{"compound": "gas-phase dissociation TaCl4(hfac)⁻ → TaCl3(hfac) + Cl⁻", "system": "hfac: hexafluoroacetylacetonato", "method": "ωB97M-V//ωB97X-D3(BJ)", "remark": "not checked against measurements", "dissociation energy D_0 [eV]": 3.12}
{"compound": "Ti adsorbed on free-standing single-layer 2H-MoS2 with 2% biaxial compressive strain", "method": "HSE06", "remark": "the same atoms are lower as another defect; not checked against measurements", "binding energy of the free neutral atom to the sheet (positive if bound) [eV]": 1.62}
{"compound": "reaction Al(Me-amd)* → Al* + Me-amd* on Al-terminated NiAl(100)", "system": "Me-amd: N,N'-dimethylacetamidinate", "method": "r2SCAN+rVV10//rev-vdW-DF2", "remark": "this method puts whole depositions too far uphill", "reaction energy with each species adsorbed separately [eV]": -0.39}
{"compound": "HfN (hafnium mononitride)", "space_group": "Fm-3m, No. 225", "system": "vacancy-assisted germanium migration, occupying the Hf lattice site, associated with a missing Hf atom", "method": "r2SCAN", "Bader charge on Ge at the saddle point [e]": 1.06, "Ge magnetic moment at the saddle point [Bohr magnetons]": 0, "V_rel (saddle point) [Å^3]": 5.8, "closest Ge-N contact in the saddle-point configuration [angstrom]": 1.97, "closest Ge-Hf contact in the saddle-point configuration [angstrom]": 2.55}